DFT results

[RPBE] MoNW (P2/m), +4.5% shear strain between [010] and [100]: electronic DOS in a window of about ±0.2 eV centered on the Fermi energy = 0.589 states/eV per atom, strain energy per atom = 7.751 meV per atom, shear stress = 4.550 GPa